Computed values

* Rb(As4O6)(BF4) (space group F-43m, no. 216): r²SCAN high-frequency dielectric constant ε∞ (r2SCAN) 2.47